Task: estimate the a photodiode's simulation (drift-diffusion, with HSE06's gap and AMSET on r2SCAN's bands) result for ZrSnO$_4$ (I4$_1$md) (wavelength: 193, thickness: 1200, diameter: 40, bias: 3, gap: HSE06, bands: semilocal).
Answer: photodiode bandwidth 10.94 GHz, quantum efficiency at 193 nm 100 %, bandwidth-efficiency product 10.94 GHz and saturation current density 2486.5 A/cm²

Q: What does r2SCAN meta-GGA give for BeAl$_2$GeN$_4$ (I-4)?
A: The electronic permittivity by r2SCAN is 4.56.